Computed values

| compound | case | theory | remark | result |
|---|---|---|---|---|
| (101)-oriented TiO$_2$/GeO$_2$ superlattice in the rutile structure | stacking: 2/2 cation planes, applied stress: none, space group: P21/c, reference axes: ideal rutile cell | r2SCAN+rVV10 | not checked against measurements | lattice constant a 4.491 Å; lattice constant b 4.487 Å; lattice constant c 2.927 Å; volume per formula unit 29.49 Å³; largest deviation of a cell angle from 90° 0.2 degrees |
| SiMe3(NMe2) adsorbed on fluorinated rutile SnO2(110), with 4.7 terminal F and 4.7 bridging F per nm² | coverage 0.78 per nm², reacted: its Si on 2 F, rearranged, and in the adsorbate 1 Si-C bond opened and 1 C-N bond formed | RPBE-D3//r2SCAN+rVV10 | not checked against measurements; electrons probably enter the slab's conduction band, so it's sensitive to the cell and method; depends on the slab's thickness; other products may be lower | reactive adsorption energy from the gas (negative if exothermic) -2.77 eV |
| acidic hydrolytic cleavage of the Ge-Ge linkage in the Ge cluster model GeH$_2$(OH)-GeH$_3$ with aqueous H$_3$O⁺ | reactants plus 3 explicit H2O, etchant conc. 1 M, direct non-adduct route | ωB97M-V/SMD//B3LYP-D4 | this method missed its lab check; probably too high, as the hydronium must stay beside the bond; ωB97M-V's barriers for Ge and SiGe are far above those from measured etch rates | Gibbs energy barrier at 25 °C (largest rise from the reactants or any minimum reached first) 180.8 kJ/mol; log10 of the Eyring rate per bond in s⁻¹ (25 °C, 1 mol/L of etchant) -18.9; log10 of the second-order Eyring rate constant per bond in L mol⁻¹ s⁻¹ (25 °C, dilute limit) -18.9 |
| missing As atom near the Al$_2$O$_3$/GaAs(001) interface, As-terminated on the GaAs side | 6.5 Å into the GaAs from interface 1, the upper As-terminated (001) face of GaAs against Al2O3, at a site bonded to 4 Ga | HSE | one site in one model; the defect moves or rebonds away from this site; not converged with the cell's size; this method missed its lab check; includes rebonding | mass-weighted displacement ΔQ between the charge states (-1/-3) 14.8 amu^½ Å |